* bare Pd(111), surface Pd atom (bonded to 9 Pd, and to C of the adsorbate; 0.1 Å above the adsorbate-free surface's top heavy atom) beside the adsorbed product of the step ZnEt2 → ZnEt* + Et*, coverage 0.95 per nm²: r2SCAN ΔSCF on r2SCAN+rVV10 geometries (remark: its lab check passed, but had no case like this; the product may have lower forms) Pd 3d5/2 binding energy (referenced to the Fermi level, calibrated to one measured line) 335.99 eV, palladium 3d5/2 core-electron binding energy shift (ΔCEBE) from the same level in the substrate 0.90 eV, ΔBE_initial(Pd 3d5/2) vs. substrate peak 0.35 eV, final-state contribution to the Pd 3d5/2 core-level shift relative to the substrate peak 0.55 eV